DFT results

Calculations on GaO₆SbSr₂ [I4/m] with DFT-PBE (remark: doubtful: it includes the strain energy of another functional's geometry) yield an energy per atom referenced to the P4/mbm structure of -13.89 meV atom⁻¹.
Calculations on O₆SnSr₂Zr [Fm3̄m] with SevenNet-l3i5 (machine-learned potential) yield an energy per atom referenced to the P4/mbm structure of 22.02 meV atom⁻¹.
Calculations on BaI₃K [Pnma] with WC yield an energy per atom referenced to the P4/mbm structure of -63.93 meV atom⁻¹.
Calculations on CsGeI₃ [Pnma] with r²SCAN+rVV10 (remark: doubtful: it includes the strain energy of another functional's geometry) yield an energy per atom referenced to the P4/mbm structure of -5.52 meV atom⁻¹.
Calculations on cubic O₃SrTi with DFT-PBEsol yield an energy per atom referenced to the P4/mbm structure of -0.040 meV atom⁻¹.